Calculated properties

HSE06 predicts that Ba3Al3N5 (space group P-1) has a ν of the strongest IR band at the HSE06 level of 582 1/cm, an integrated molar absorption coefficient of the strongest IR line at the HSE06 level of 2150 km/mol per formula unit, a total IR intensity per unit volume (HSE06) of 68.15 km/mol per Å³, a HSE06-calculated ratio of the strongest infrared line's strength to the summed strength of all lines of 18 % and a highest Γ-point phonon frequency without LO–TO splitting (HSE06) of 751 1/cm.
HSE06 predicts that Mg3MoO6 (space group R3) (remark: with a line 95% as strong at 657 cm⁻¹) has a ν of the strongest IR band at the HSE06 level of 493 1/cm.